Sc₃As₂ in Pnma by r²SCAN -> occupation n_3d per Sc atom 1.9, centroid of the occupied Sc 3d PDOS (EF = 0) -2.09 eV, occupation n_4s per As atom 1.6, centroid of the occupied As 4s PDOS (EF = 0) -11.50 eV, occupation n_4p per As atom 4.1, centroid of the occupied As 4p PDOS (EF = 0) -3.49 eV
YTeO₃F in P2₁/m by r²SCAN -> occupation n_2p per O atom 5.0, normalized first moment of the occupied O 2p projected density of states about the VBM -2.25 eV, occupation n_2p per F atom 5.6, normalized first moment of the occupied F 2p projected density of states about the VBM -3.51 eV
HfCuSn in P63mc by r²SCAN -> occupation n_5p per Sn atom 3.2, centroid of the occupied Sn 5p PDOS (EF = 0) -3.81 eV
In₂Pd₈Ti in C2/m by r²SCAN -> occupation n_3d per Ti atom 2.6, centroid of the occupied Ti 3d PDOS (EF = 0) -2.50 eV, occupation n_4d per Pd atom 9.3, centroid of the occupied Pd 4d PDOS (EF = 0) -2.91 eV, occupation n_5s per In atom 1.1, centroid of the occupied In 5s PDOS (EF = 0) -6.38 eV
LaPtAl2 in Cmcm by r²SCAN -> occupation n_5d per La atom 2.2, centroid of the occupied La 5d PDOS (EF = 0) -2.11 eV, occupation n_4f per La atom 0.2, centroid of the occupied La 4f PDOS (EF = 0) -1.78 eV, occupation n_5d per Pt atom 9.0, centroid of the occupied Pt 5d PDOS (EF = 0) -4.08 eV
AgHgInF6 in P42nm by r²SCAN -> occupation n_4d per Ag atom 9.9, normalized first moment of the occupied Ag 4d projected density of states about the VBM -0.73 eV, occupation n_5d per Hg atom 9.9, normalized first moment of the occupied Hg 5d projected density of states about the VBM -5.33 eV, occupation n_5s per In atom 0.4, normalized first moment of the occupied In 5s projected density of states about the VBM -6.68 eV
InY₂ in Pnma by r²SCAN -> occupation n_4d per Y atom 2.0, centroid of the occupied Y 4d PDOS (EF = 0) -1.44 eV, occupation n_5s per In atom 1.2, centroid of the occupied In 5s PDOS (EF = 0) -5.77 eV, occupation n_5p per In atom 2.6, centroid of the occupied In 5p PDOS (EF = 0) -1.71 eV
Bi₂AgTi₆ in P6̄2m by r²SCAN -> occupation n_6p per Bi atom 3.8, centroid of the occupied Bi 6p PDOS (EF = 0) -3.71 eV
Cs2KTlCl6 in Fm-3m by r2SCAN+rVV10 -> occupation n_5p per Cs atom 6.0, normalized first moment of the occupied Cs 5p projected density of states about the VBM -5.95 eV, occupation n_3p per K atom 6.0, normalized first moment of the occupied K 3p projected density of states about the VBM -10.86 eV, occupation n_6s per Tl atom 1.0, normalized first moment of the occupied Tl 6s projected density of states about the VBM -5.57 eV
Na2Sc(CO3)(PO4) in P21/m by r²SCAN -> occupation n_2p per O atom 4.9, normalized first moment of the occupied O 2p projected density of states about the VBM -2.81 eV
Y₅Gd₃O₁₂ in P1 by r²SCAN -> occupation n_5d per Gd atom 1.2, normalized first moment of the occupied Gd 5d projected density of states about the VBM -2.06 eV, occupation n_4f per Gd atom 7.1, normalized first moment of the occupied Gd 4f projected density of states about the VBM -1.82 eV, occupation n_4d per Y atom 1.2, normalized first moment of the occupied Y 4d projected density of states about the VBM -2.06 eV
Na3CeNp2N6 in C2/m by r²SCAN -> occupation n_5f per Np atom 3.8, centroid of the occupied Np 5f PDOS (EF = 0) -1.83 eV, occupation n_2p per N atom 3.8, centroid of the occupied N 2p PDOS (EF = 0) -2.93 eV
InLi₅Cl₈ in F4̄3m by r²SCAN -> occupation n_5s per In atom 0.8, normalized first moment of the occupied In 5s projected density of states about the VBM -6.48 eV, occupation n_5p per In atom 1.3, occupation n_3p per Cl atom 5.6, normalized first moment of the occupied Cl 3p projected density of states about the VBM -1.32 eV
Ca3Fe6Sn2O16 in Pm by r2SCAN+U -> occupation n_3d per Fe atom 5.7, normalized first moment of the occupied Fe 3d projected density of states about the VBM -6.09 eV, occupation n_5s per Sn atom 0.6, normalized first moment of the occupied Sn 5s projected density of states about the VBM -7.38 eV, occupation n_5p per Sn atom 0.9, normalized first moment of the occupied Sn 5p projected density of states about the VBM -4.84 eV
NaBiWMoO8 in I-4 by r²SCAN -> occupation n_4d per Mo atom 3.4, normalized first moment of the occupied Mo 4d projected density of states about the VBM -4.28 eV, occupation n_2p per O atom 4.8, normalized first moment of the occupied O 2p projected density of states about the VBM -2.61 eV
Bi₄Ba₃O in P2₁/c by r2SCAN+rVV10 -> occupation n_5p per Ba atom 5.9, normalized first moment of the occupied Ba 5p projected density of states about the VBM -13.24 eV, occupation n_6s per Bi atom 1.9, normalized first moment of the occupied Bi 6s projected density of states about the VBM -10.40 eV, occupation n_6p per Bi atom 3.7, normalized first moment of the occupied Bi 6p projected density of states about the VBM -1.88 eV